Computed values

crystal & symmetry & functional & remark & result \\
\hline
C$_{4}$H$_{7}$KO$_{6}$ & Cc & DFT (r2SCAN) & signs depend on the cell's orientation & second-harmonic coefficient (d33) 0.73 pm/V; second-harmonic coefficient (d31) 0.64 pm/V; second-harmonic coefficient (d11) -0.37 pm/V; second-harmonic coefficient (d12) 0.17 pm/V; second-harmonic coefficient (d32) -0.16 pm/V; second-harmonic coefficient (d13) -0.13 pm/V \\
Hg$_{2}$BeTe$_{3}$ & Cmc2$_{1}$ & DFT (r2SCAN) & signs depend on the cell's orientation & second-harmonic coefficient (d33) 160 pm/V; second-harmonic coefficient (d32) -80.0 pm/V; second-harmonic coefficient (d31) -70.0 pm/V \\
ZnAlON & Pca2$_{1}$ & DFT (r2SCAN) & signs depend on the cell's orientation & second-harmonic coefficient (d32) -1.06 pm/V; second-harmonic coefficient (d31) -0.40 pm/V; second-harmonic coefficient (d33) -0.09 pm/V \\
SrCaAuSb & F-43m & DFT (r2SCAN) & signs depend on the cell's orientation & second-harmonic coefficient (d14) -101 pm/V \\